monoclinic RbWO(P2O7) in P2_1/c by r2SCAN+U and HSE06 → frequency of the most intense IR-active phonon 1020 cm⁻¹, integrated intensity of the strongest infrared absorption band 2318 km/mol, infrared intensity sum 10251 km/mol, highest LO frequency of the IR-active modes 1300 cm⁻¹